Simulation summary

LaRh2SnAs in P4/nmm was studied in DFT (r2SCAN), where its number of electrons in occupied 4p states per As atom equals 3.4 and its As 4p-band center vs. EF (occupied states) equals -3.96 eV.
Ba4TeS3 in Cmmm was studied in r2SCAN+rVV10, where its number of electrons in occupied 5p states per Ba atom equals 6.0, its occupied Ba 5p band centre relative to the VBM equals -12.09 eV, its number of electrons in occupied 5s states per Te atom equals 1.8, its occupied Te 5s band centre relative to the VBM equals -9.06 eV, its number of electrons in occupied 5p states per Te atom equals 5.4 and its occupied Te 5p band centre relative to the VBM equals -0.78 eV.
Within r2SCAN+rVV10, CuAl5Te8 in P-42m is found to have a number of electrons in occupied 3d states per Cu atom of 9.8, an occupied Cu 3d band centre relative to the VBM of -1.75 eV, a number of electrons in occupied 3p states per Al atom of 1.8, a number of electrons in occupied 5s states per Te atom of 1.7, an occupied Te 5s band centre relative to the VBM of -11.54 eV and a number of electrons in occupied 5p states per Te atom of 4.4.
Within DFT (r2SCAN), LaAgAuSn in F-43m is found to have a number of electrons in occupied 5d states per La atom of 2.4, a La 5d-band center vs. EF (occupied states) of -2.92 eV, a number of electrons in occupied 4f states per La atom of 0.2, a La 4f-band center vs. EF (occupied states) of -2.33 eV, a number of electrons in occupied 4d states per Ag atom of 9.8 and an Ag 4d-band center vs. EF (occupied states) of -5.23 eV.
Within DFT (r2SCAN), LiTlPtF6 in P-31c is found to have a number of electrons in occupied 6s states per Tl atom of 1.9, an occupied Tl 6s band centre relative to the VBM of -1.90 eV, a number of electrons in occupied 6p states per Tl atom of 0.3, an occupied Tl 6p band centre relative to the VBM of -3.69 eV, a number of electrons in occupied 5d states per Pt atom of 7.4 and an occupied Pt 5d band centre relative to the VBM of -3.37 eV.
Within DFT (r2SCAN), Sr15Pd5O24 in C2 is found to have a number of electrons in occupied 4d states per Pd atom of 8.0, an occupied Pd 4d band centre relative to the VBM of -3.57 eV, a number of electrons in occupied 2p states per O atom of 5.2 and an occupied O 2p band centre relative to the VBM of -2.24 eV.
Within DFT (r2SCAN), Nb2PtGa in P4/mmm is found to have a number of electrons in occupied 4d states per Nb atom of 4.3, a Nb 4d-band center vs. EF (occupied states) of -2.42 eV, a number of electrons in occupied 5d states per Pt atom of 8.8, a Pt 5d-band center vs. EF (occupied states) of -3.97 eV, a number of electrons in occupied 4s states per Ga atom of 1.1 and a Ga 4s-band center vs. EF (occupied states) of -7.45 eV.
Within r2SCAN+U, Ba2AmMoO6 in C2/m is found to have a number of electrons in occupied 5p states per Ba atom of 5.9, a Ba 5p-band center vs. EF (occupied states) of -12.99 eV, a number of electrons in occupied 6d states per Am atom of 1.3, an Am 6d-band center vs. EF (occupied states) of -4.46 eV, a number of electrons in occupied 5f states per Am atom of 6.2 and an Am 5f-band center vs. EF (occupied states) of -1.09 eV.
Ti12Zn3Ga in P4/mmm was studied in DFT (r2SCAN), where its number of electrons in occupied 4p states per Ga atom equals 2.8 and its Ga 4p-band center vs. EF (occupied states) equals -2.57 eV.
Sc2MnAlC in P4/mmm was studied in DFT (r2SCAN), where its number of electrons in occupied 2p states per C atom equals 3.6 and its C 2p-band center vs. EF (occupied states) equals -3.19 eV.
Within DFT (r2SCAN), Ba2Mg3ZnSn4 in P-4m2 is found to have a number of electrons in occupied 5p states per Sn atom of 3.9 and a Sn 5p-band center vs. EF (occupied states) of -2.13 eV.
Fe14ZnSi in P4/mmm was studied in DFT (r2SCAN), where its number of electrons in occupied 3d states per Fe atom equals 6.8, its Fe 3d-band center vs. EF (occupied states) equals -2.43 eV, its number of electrons in occupied 3d states per Zn atom equals 9.9, its Zn 3d-band center vs. EF (occupied states) equals -7.44 eV, its number of electrons in occupied 3p states per Si atom equals 3.3 and its Si 3p-band center vs. EF (occupied states) equals -4.48 eV.
Within r2SCAN+rVV10, C14H20N2O2 in P21 is found to have a number of electrons in occupied 2p states per N atom of 3.2 and an occupied N 2p band centre relative to the VBM of -4.42 eV.
Within DFT (r2SCAN), BaZnSn3 in I4mm is found to have a number of electrons in occupied 5p states per Ba atom of 6.0, a Ba 5p-band center vs. EF (occupied states) of -14.43 eV, a number of electrons in occupied 3d states per Zn atom of 10, a Zn 3d-band center vs. EF (occupied states) of -7.78 eV, a number of electrons in occupied 5s states per Sn atom of 1.6 and a Sn 5s-band center vs. EF (occupied states) of -7.31 eV.
RbLiBeH4 in P21/m was studied in DFT (r2SCAN), where its number of electrons in occupied 4p states per Rb atom equals 6.0, its occupied Rb 4p band centre relative to the VBM equals -9.50 eV, its number of electrons in occupied 1s states per H atom equals 1.2 and its occupied H 1s band centre relative to the VBM equals -1.38 eV.
Within DFT (r2SCAN), BaRu2O6 in Pbam is found to have a number of electrons in occupied 5p states per Ba atom of 5.9, an occupied Ba 5p band centre relative to the VBM of -11.50 eV, a number of electrons in occupied 4d states per Ru atom of 5.6, an occupied Ru 4d band centre relative to the VBM of -4.71 eV, a number of electrons in occupied 2p states per O atom of 4.9 and an occupied O 2p band centre relative to the VBM of -3.80 eV.
Within r2SCAN+rVV10, C4H4ClCuN2S in P-1 is found to have a number of electrons in occupied 1s states per H atom of 0.6, an occupied H 1s band centre relative to the VBM of -7.63 eV, a number of electrons in occupied 3p states per S atom of 4.4, an occupied S 3p band centre relative to the VBM of -3.48 eV, a number of electrons in occupied 3p states per Cl atom of 5.7 and an occupied Cl 3p band centre relative to the VBM of -2.86 eV.
Sr2CdBiAs in Cmc21 was studied in r2SCAN+rVV10, where its number of electrons in occupied 4d states per Cd atom equals 10, its occupied Cd 4d band centre relative to the VBM equals -9.02 eV, its number of electrons in occupied 6s states per Bi atom equals 1.8, its occupied Bi 6s band centre relative to the VBM equals -10.60 eV, its number of electrons in occupied 6p states per Bi atom equals 4.7 and its occupied Bi 6p band centre relative to the VBM equals -1.78 eV.
SrNi(CN)4·5H2O in C2/m was studied in r2SCAN+rVV10, where its number of electrons in occupied 3d states per Ni atom equals 8.6, its occupied Ni 3d band centre relative to the VBM equals -1.76 eV, its number of electrons in occupied 2p states per C atom equals 2.5, its occupied C 2p band centre relative to the VBM equals -3.98 eV, its number of electrons in occupied 2p states per O atom equals 5.0 and its occupied O 2p band centre relative to the VBM equals -4.65 eV.
Within DFT (r2SCAN), ErIr2Si2 in I4/mmm is found to have a number of electrons in occupied 5d states per Er atom of 2.2, an Er 5d-band center vs. EF (occupied states) of -3.40 eV, a number of electrons in occupied 5d states per Ir atom of 8.1, an Ir 5d-band center vs. EF (occupied states) of -3.91 eV, a number of electrons in occupied 3p states per Si atom of 2.9 and a Si 3p-band center vs. EF (occupied states) of -4.79 eV.
Within DFT (r2SCAN), ScMn6Sn4Ge2 in P6/mmm is found to have a number of electrons in occupied 3d states per Sc atom of 1.9, a Sc 3d-band center vs. EF (occupied states) of -1.98 eV, a number of electrons in occupied 3d states per Mn atom of 5.8, a Mn 3d-band center vs. EF (occupied states) of -2.71 eV, a number of electrons in occupied 5s states per Sn atom of 1.5 and a Sn 5s-band center vs. EF (occupied states) of -7.63 eV.
WNi2RhPt2 in Pmc21 was studied in DFT (r2SCAN), where its number of electrons in occupied 5d states per W atom equals 4.8, its W 5d-band center vs. EF (occupied states) equals -3.83 eV, its number of electrons in occupied 3d states per Ni atom equals 8.8, its Ni 3d-band center vs. EF (occupied states) equals -1.99 eV, its number of electrons in occupied 4d states per Rh atom equals 8.2 and its Rh 4d-band center vs. EF (occupied states) equals -3.46 eV.
Ba2PdZn4Ga3 in P-4m2 was studied in DFT (r2SCAN), where its number of electrons in occupied 4s states per Ga atom equals 1.6, its Ga 4s-band center vs. EF (occupied states) equals -6.02 eV, its number of electrons in occupied 4p states per Ga atom equals 3.2 and its Ga 4p-band center vs. EF (occupied states) equals -2.06 eV.
K3As (tripotassium arsenide) in P63/mmc was studied in r2SCAN+rVV10, where its number of electrons in occupied 3p states per K atom equals 6.0, its occupied K 3p band centre relative to the VBM equals -14.75 eV, its number of electrons in occupied 4s states per As atom equals 1.8, its occupied As 4s band centre relative to the VBM equals -8.45 eV, its number of electrons in occupied 4p states per As atom equals 4.8 and its occupied As 4p band centre relative to the VBM equals -0.34 eV.